First-principles data

Task: estimate the r2SCAN + SOC result for electrons in triclinic cadmium pyroborate [No. 2].
Answer: S at carrier concentration 1e+18 cm⁻³ and T = 900 K -531 uV/K, S at carrier concentration 1e+19 cm⁻³ and T = 900 K -335 uV/K and S at carrier concentration 1e+20 cm⁻³ and T = 900 K -153 uV/K

Task: estimate the DFT (r2SCAN) result for Y4CuO7 [C2/m].
Answer: E_form -3.30 eV/atom

Task: estimate the r2SCAN+rVV10 result for rhombohedral TlYSe2 [No. 166].
Answer: volume per atom 28.6 A^3/atom

Q: What does r2SCAN + SOC give for HgCd2SeS2 [Cmc21] (remark: The undoped crystal's own electrons and holes change the coefficient by 10 μV/K or more up to 10¹⁸ per cm³ at 900 K, and the second set's often at heavier doping and lower temperature too. Those values hang on the gap, and on giving electrons and holes the same relaxation time. r2SCAN usually makes a gap too narrow. HSE06 gives these bands a gap of 1.34 eV)?
A: The intrinsic S at 600 K is -571 uV/K and the intrinsic S at 900 K is -373 uV/K.